Simulation summary

CrCo2 [Cmcm]; MEAM (force field); volume 11.2 Å³ per atom
cubic NaReF6 (001) surface [Fm-3m, cubic], slab thickness = 4.2 Å; DFT-r2SCAN (remark: doubtful: the run may have ended in a false, metastable or unconverged electronic or spin state); density of states within about 0.2 eV of the Fermi level 0.705 states/eV per atom